With PW6B95-D3(BJ)//ωB97X-D3(BJ), we obtain for the gas-phase ligand-exchange reaction NbBr5 + SiH3N(CH3)2 → Nb(N(CH3)2)Br4 + SiH3Br (remark: not checked against measurements) an activation enthalpy at 298 K (from separated reactants, singlet path) of 15.5 kJ/mol.
Calculations on HBr on clean monoclinic HfO2(001) (coverage 0.95 per nm², reacted: split into Br (on Hf) and H (on O), 1 Br-H bond opened) with ωB97M-V//r2SCAN+rVV10 (remark: not checked against measurements; the surface is metastable, as it has a lower form) yield a reactive adsorption energy from the gas (negative if exothermic) of -3.13 eV.